* lonsdaleite germanium: PBE elastic Debye temperature 331.6 K; vs experimental value: Ge (diamond, Fd-3m): Debye temperature = 370 K
* HgTe (P3221): r2SCAN elastic Debye temperature 111.8 K; vs experimental value: HgTe (F-43m): Debye temperature = 138 K